First-principles data

freestanding HfO2 membrane with (101) faces and 6 cation layers, derived from the tetragonal P42/nmc polymorph, indexed with a = 3.6 Å, b = 3.6 Å, c = 5.2 Å, no adsorbates, La-doped in the first cation layer, 2 La on Hf sites and 1 O vacancy per 45 Å² cell by one-shot HSE06 on r2SCAN+rVV10 orbitals and geometries (remark: not checked against measurements; the doped film is only metastable) → solution energy (taking up hexagonal La2O3 and giving off monoclinic HfO2) -1.199 eV per La